Compound, Space group, Case, Functional, Result
β-BFO, Pnma, (100) facet, r²SCAN+U, surface energy 0.8 J m-2
YCoGa, Pnma, compare: mixture, PBEsol against the same mixture, energy above the competing phase assemblage at the GGA-PBEsol level -58 meV per atom
MgTi4Co5, R-3m, -, r²SCAN, volume 13 Å³/atom
Ba₄Si₃Br₂, P2₁/m, -, r²SCAN+rVV10, E_f -1.2 eV atom⁻¹